GaInSeTe (space group P3m1, #156), substitutional N on the Se site (next to 3 In), 1 in 8 by LDA (remark: doubtful: it includes the strain energy of another functional's geometry) => substitution energy 2.27 eV
PbSiC2 (space group P-4m2, #115), substitutional In on the Pb site, 1 in 8 by PBEsol => substitution energy -0.54 eV
ordered Sn0.25Si0.75 (space group R3m, #160), substitutional Ga on the Si site (next to 3 Si and 1 Sn), under +3% of biaxial strain in the (0001) plane ({111} on the underlying cubic axes), 1 in 21 by PBEsol => substitution energy 0.02 eV
Al7P2As2Sb3 (space group Cm, #8), substitutional Ge on the As site (site 1 of 2), 1 in 6 by PBEsol => substitution energy 1.52 eV